First-principles data

cubic GeMg2 | r2SCAN+rVV10 | mass per unit volume 3.16 g/cc | energy above the convex hull of competing phases -95 meV/atom | cohesive energy per atom 2.92 eV atom⁻¹; vs measured: density 3.09 g/cm³ (cubic)
CaPd7 (Fm-3m) | r²SCAN | mass per unit volume 10.32 g/cc | energy above the convex hull of competing phases 4 meV/atom | cohesive energy per atom 4.13 eV atom⁻¹ | Fermi-level density of states 1.44 per eV per atom
O4RuTa (Cmmm) | r²SCAN | mass per unit volume 8.47 g/cc | energy above the convex hull of competing phases 114 meV/atom | cohesive energy per atom 6.41 eV atom⁻¹ | Fermi-level density of states 0.09 per eV per atom
AlFe5Si4 (P4/mmm) | r²SCAN | mass per unit volume 6.71 g/cc | energy above the convex hull of competing phases 18 meV/atom | cohesive energy per atom 4.84 eV atom⁻¹ | Fermi-level density of states 0.19 per eV per atom
Nd5Ni2Sb (I4/mcm) | r²SCAN | mass per unit volume 7.46 g/cc | energy above the convex hull of competing phases 33 meV/atom | Fermi-level density of states 0.81 per eV per atom
GaNi2Y2 (Immm) | r²SCAN | mass per unit volume 6.60 g/cc | energy above the convex hull of competing phases -11 meV/atom | cohesive energy per atom 4.63 eV atom⁻¹ | Fermi-level density of states 0.57 per eV per atom
NaSn3Se4 (I4/mmm) | r2SCAN+rVV10 | mass per unit volume 5.70 g/cc | energy above the convex hull of competing phases 19 meV/atom | cohesive energy per atom 3.43 eV atom⁻¹ | Fermi-level density of states 0.35 per eV per atom
Ni3ZnSi2 (P1) | r²SCAN | mass per unit volume 7.30 g/cc | energy above the convex hull of competing phases 16 meV/atom | cohesive energy per atom 4.56 eV atom⁻¹ | Fermi-level density of states 0.32 per eV per atom
CSiThW2 (Cmcm) | r²SCAN | mass per unit volume 12.59 g/cc | energy above the convex hull of competing phases -36 meV/atom | cohesive energy per atom 7.26 eV atom⁻¹ | Fermi-level density of states 0.36 per eV per atom
Al8Cu4Na (I4/mmm), treated as non-magnetic | r²SCAN | mass per unit volume 4.21 g/cc | cohesive energy per atom 3.67 eV atom⁻¹ | Fermi-level density of states 0.191 per eV per atom
AgAsS (Pnma) | r²SCAN | mass per unit volume 5.08 g/cc | energy above the convex hull of competing phases 17 meV/atom | cohesive energy per atom 3.02 eV atom⁻¹
TaMoB (Cmcm) | r²SCAN | mass per unit volume 12.47 g/cc | energy above the convex hull of competing phases 42 meV/atom | cohesive energy per atom 7.19 eV atom⁻¹ | Fermi-level density of states 0.34 per eV per atom
Ca16Ge15O48Sn (P-1) | r2SCANh | mass per unit volume 5.23 g/cc | energy above the convex hull of competing phases 68 meV/atom
AlMgPt2 (Fm-3m) | r²SCAN | mass per unit volume 12.37 g/cc | energy above the convex hull of competing phases 54 meV/atom | cohesive energy per atom 5.14 eV atom⁻¹ | Fermi-level density of states 0.37 per eV per atom
MgCu2-type Al2La | r²SCAN | mass per unit volume 4.78 g/cc | energy above the convex hull of competing phases -65 meV/atom | cohesive energy per atom 4.25 eV atom⁻¹ | Fermi-level density of states 0.61 per eV per atom; vs measured: density 4.74 g/cm³ (X-ray density)
Er4GeSe3 (I4/mmm) | r2SCAN+rVV10 | mass per unit volume 8.81 g/cc | energy above the convex hull of competing phases -7 meV/atom | Fermi-level density of states 0.31 per eV per atom
BiCo7Si16 (Fm-3m) | r²SCAN | mass per unit volume 5.45 g/cc | energy above the convex hull of competing phases 178 meV/atom | cohesive energy per atom 4.76 eV atom⁻¹ | Fermi-level density of states 0.16 per eV per atom
HfTi2O6 (C2/m) | r²SCAN | mass per unit volume 5.95 g/cc | energy above the convex hull of competing phases 62 meV/atom | cohesive energy per atom 7.06 eV atom⁻¹
Bi3Sr2 (Pnna) | r²SCAN | mass per unit volume 7.44 g/cc | energy above the convex hull of competing phases -10 meV/atom | cohesive energy per atom 2.93 eV atom⁻¹ | Fermi-level density of states 0.26 per eV per atom
Br6Li3Sc (C2) | r2SCAN+rVV10 | mass per unit volume 3.74 g/cc | energy above the convex hull of competing phases 3 meV/atom | cohesive energy per atom 3.62 eV atom⁻¹
CCo3Ga (Pm-3m) | r²SCAN | mass per unit volume 8.29 g/cc | energy above the convex hull of competing phases 101 meV/atom | cohesive energy per atom 4.90 eV atom⁻¹ | Fermi-level density of states 0.36 per eV per atom
Ag2SiTe3 (Imm2) | r2SCAN+rVV10 | mass per unit volume 5.78 g/cc | energy above the convex hull of competing phases 38 meV/atom | cohesive energy per atom 3.14 eV atom⁻¹ | Fermi-level density of states 0.13 per eV per atom
Au7Ba12Sr (R-3) | r²SCAN | mass per unit volume 5.43 g/cc | energy above the convex hull of competing phases 15 meV/atom | cohesive energy per atom 3.08 eV atom⁻¹ | Fermi-level density of states 0.75 per eV per atom
PbSe2 (P-3m1) | r2SCAN+rVV10 | mass per unit volume 7.77 g/cc | energy above the convex hull of competing phases 286 meV/atom | cohesive energy per atom 2.98 eV atom⁻¹ | Fermi-level density of states 0.61 per eV per atom
Hf2Ni12P7 (P-6) | r²SCAN | mass per unit volume 8.66 g/cc | energy above the convex hull of competing phases -18 meV/atom | cohesive energy per atom 5.13 eV atom⁻¹ | Fermi-level density of states 0.33 per eV per atom
Zn2Co3O8 (C2/m) | r²SCAN | mass per unit volume 5.72 g/cc | energy above the convex hull of competing phases 83 meV/atom | cohesive energy per atom 4.32 eV atom⁻¹ | Fermi-level density of states 0.19 per eV per atom
Mn5Sn7 (I4mm) | r²SCAN | mass per unit volume 7.20 g/cc | energy above the convex hull of competing phases 79 meV/atom | cohesive energy per atom 3.21 eV atom⁻¹ | Fermi-level density of states 0.50 per eV per atom
F6NiPt (R-3) | r2SCAN+rVV10 | mass per unit volume 6.62 g/cc | energy above the convex hull of competing phases -88 meV/atom | cohesive energy per atom 3.90 eV atom⁻¹; vs measured: density 6.35 g/cm³ (LiSbF6 type, powder)
CuMgO2 (Cmme) | r²SCAN | mass per unit volume 5.30 g/cc | energy above the convex hull of competing phases 37 meV/atom | cohesive energy per atom 4.65 eV atom⁻¹
Bi3InS6 (P21/m) | r2SCAN+rVV10 | mass per unit volume 6.33 g/cc | energy above the convex hull of competing phases 45 meV/atom | cohesive energy per atom 3.37 eV atom⁻¹
CoFe6Ga (P4/mmm) | r²SCAN | mass per unit volume 8.10 g/cc | energy above the convex hull of competing phases 23 meV/atom | cohesive energy per atom 4.55 eV atom⁻¹ | Fermi-level density of states 0.34 per eV per atom
RuIr2Si2 (P-3m1) | r²SCAN | mass per unit volume 12.86 g/cc | energy above the convex hull of competing phases 35 meV/atom | cohesive energy per atom 6.57 eV atom⁻¹ | Fermi-level density of states 0.52 per eV per atom